crystal & case & theory & remark & binding energy (positive if bound) relative to interstitial H 4.0 Å into the amorphous SiO2 (Fermi level at mid-gap of amorphous Hf0.5Zr0.5O2) [eV] \\
\hline
oxygen-vacancy–hydrogen complex near the interface of an amorphous Hf0.5Zr0.5O2 film on amorphous SiO2 & 0.3 angstroms inside the Hf0.5Zr0.5O2 (amorphous) from interface 1 & HSE06 hybrid DFT & one site in one model; a lower structure may be missing; not checked against measurements & 0.77 \\